Simulation summary

Task: estimate the r2SCAN result for eta2-CuAl.
Answer: crystallographic density D_x 5.51 g/cm³, decomposition energy ΔE_d (compound minus competing phases) -13 meV per atom, atomization energy per atom 3.99 eV/atom and electronic density of states at the Fermi level N(E_F) 0.19 per eV per atom
Experiment gives it a density of 5.31 g/cm³ (η).

Q: What does r2SCAN give for ZrCu4Ag in F-43m?
A: The crystallographic density D_x is 9.03 g/cm³, the atomization energy per atom is 4.18 eV/atom and the electronic density of states at the Fermi level N(E_F) is 0.615 per eV per atom.

Q: What does r2SCAN give for Tl3Hf2Zr4N4 in P-6m2?
A: The crystallographic density D_x is 10.81 g/cm³, the decomposition energy ΔE_d (compound minus competing phases) is 65 meV per atom, the atomization energy per atom is 5.90 eV/atom and the electronic density of states at the Fermi level N(E_F) is 0.49 per eV per atom.

Q: What does r2SCAN give for Ni27Au14Ge10 in P-3?
A: The crystallographic density D_x is 12.63 g/cm³, the decomposition energy ΔE_d (compound minus competing phases) is 50 meV per atom, the atomization energy per atom is 4.29 eV/atom and the electronic density of states at the Fermi level N(E_F) is 0.47 per eV per atom.